First-principles data

r2SCAN run on CaB2C2 (space group I4/mcm), (001) surface finished: work function = 1.30 eV
r2SCAN+rVV10 run on Ba8AuBi5 (space group I-4, tetragonal) finished: net moment = 0.00 μB/atom
Ziman's formula (on r2SCAN's electron-phonon coupling, with PBEsol's spin-orbit correction) run on ZrTa4N (space group I4/mmm, tetragonal), spin-orbit: if heavy finished: rise of the phonon-limited resistivity with temperature at 300 K in r2SCAN, with any correction for spin-orbit coupling = 0.362 % per K
r2SCAN+rVV10, from the optical spectrum run on La3MgO (space group Pm-3m) finished: plasma energy of the free electrons = 4.47 eV
G0W0@r2SCAN run on ZrCuGe (space group Pnma) finished: lifetime of electrons at 2 eV by G0W0 = 7.2 fs, inelastic mean free path of electrons at 2 eV by G0W0 = 2.1 nm, inelastic mean free path of electrons at 5 eV by G0W0 = 0.6 nm, lifetime of holes at 2 eV by G0W0 = 7.9 fs, inelastic mean free path of holes at 2 eV by G0W0 = 2.4 nm
AMSET without the carriers' screening of phonons (r2SCAN's bands fitted to HSE06's, with spin-orbit coupling) run on AgZn2InS4 (space group I-42m) finished: share of polar phonons in the pure crystal's scattering of electrons at 900 K = 95 %, ratio of the best axis's peak power factor with electrons at 900 K by AMSET to the worst axis's at that doping = 1.0, peak power factor with electrons at 900 K by AMSET along the best axis = 4.7 μW/(cm K²), conductivity with 10¹⁹ electrons per cm³ at 900 K by AMSET = 72 S/cm, mobility with 10¹⁹ electrons per cm³ at 900 K by AMSET = 45 cm²/(V s)
r2SCAN+rVV10 run on CaSnAs (space group P4/nmm, tetragonal) finished: shear modulus = 29 GPa, Young's modulus = 72 GPa
r2SCAN run on Ti2O(PO4)2 (space group C2/m, monoclinic) finished: electronic permittivity by r2SCAN = 4.21